Computed values

GaAlAsSb [P3m1, trigonal], -3.6% biaxial strain in the (0001) plane | r2SCAN | lattice strain Δd/d_0 of the (0001) planes: 1.535 %
CdBe₇S₅Se₃ [P3m1, trigonal], +0.5% biaxial strain in the (0001) plane | r2SCAN | lattice strain Δd/d_0 of the (0001) planes: -0.196 %
Ga₂Al₃P₃As₂ [R3m, rhombohedral], +1% biaxial strain in the (0001) plane | r2SCAN | lattice strain Δd/d_0 of the (0001) planes: -0.459 %
Sn3TeSe5 [R3], -0.75% biaxial strain in the (0001) plane | r2SCAN+rVV10 | lattice strain Δd/d_0 of the (0001) planes: 0.707 %
SnHfO3 [R3m], -3% biaxial strain in the (0001) plane | r2SCAN | lattice strain Δd/d_0 of the (0001) planes: 3.079 %
SrIrGe2 [R-3m], +0.75% biaxial strain in the (0001) plane | PBEsol | lattice strain Δd/d_0 of the (0001) planes: -0.731 %
CdGaSbSe [R3m], -3% biaxial strain in the (0001) plane | HSE06 | lattice strain Δd/d_0 of the (0001) planes: 1.797 %
Ta₂GaC MAX phase, -1.2% biaxial strain in the (0001) plane | r2SCAN | lattice strain Δd/d_0 of the (0001) planes: 1.183 %
GaBNAs [P-6m2, hexagonal], +1% biaxial strain in the (0001) plane | r2SCAN+D3(BJ) | lattice strain Δd/d_0 of the (0001) planes: -0.052 %
In4PSb3 [R3m], -3% biaxial strain in the (0001) plane | r2SCAN | lattice strain Δd/d_0 of the (0001) planes: 1.822 %
lanthanum gold oxide LaAuO₂ [R-3m, rhombohedral], +1% biaxial strain in the (0001) plane | HSE06 | lattice strain Δd/d_0 of the (0001) planes: -0.718 %
Li₅HF₄ [R-3m, rhombohedral], +1% biaxial strain in the (0001) plane | r2SCAN | lattice strain Δd/d_0 of the (0001) planes: -0.311 %
MgHg₄S₄Se [R3m, rhombohedral], -0.8% biaxial strain in the (0001) plane | r2SCAN | lattice strain Δd/d_0 of the (0001) planes: 0.760 %
scandium gallium aluminum nitride ScGa₂Al₂N₅ [R3m, rhombohedral], -1% biaxial strain in the (0001) plane | HSE06 | lattice strain Δd/d_0 of the (0001) planes: 0.453 %
barium titanium arsenide BaTiAs₂ [P6₃/mmc, hexagonal], +3.6% biaxial strain in the (0001) plane | r2SCAN | lattice strain Δd/d_0 of the (0001) planes: -2.825 %
MoSiGe [P3₂12, trigonal], +1.5% biaxial strain in the (0001) plane | HSE06 | lattice strain Δd/d_0 of the (0001) planes: -0.867 %